We ran PET-OMat-S (machine-learned potential) on CaMgSb (space group I4/mmm) and found that its lowest zone-centre optic mode frequency (negative when imaginary) is 73.88 1/cm.
When ScGaAlN₃ (space group P3m1) (biaxially strained by -0.75% in the (0001) plane) is calculated with PET-MAD-S 1.6 (machine-learned potential), the volume per atom is 9.5 Å³ per atom.